Task: estimate the rev-vdW-DF2 result for *Ta(NH)Br → *Ta(HBr)N on ε-TaN(10-11) (N-terminated).
Answer: stretched N-H bond length in the TS geometry (bond breaking) 2.39 Å, forming Br-H bond distance at the TS 1.48 Å, ν<sub>imag</sub> of the transition state (magnitude, slab frozen) 130 cm-1, transition-state net Bader charge of the adsorbate -0.02 e and zero-point energy correction to the forward activation energy -0.15 eV